Calculated properties

Compound & Symmetry & Case & Method & Minimum S-N distance [angstrom] & Minimum S-Ta distance [angstrom] & Distance from S to the nearest ideal N lattice site [angstrom] & Site-to-site distance d for the S jump [angstrom] \\
\hline
TaN (tantalum mononitride) & P$\bar{6}$m2 & S interstitial migration, S displacing N from its lattice site at rest, top saddle point for migration within (001), 3 N + 3 Ta neighbours of S & DFT (r2SCAN) & 1.86 & 2.15 & 1.38 & 0.83 \\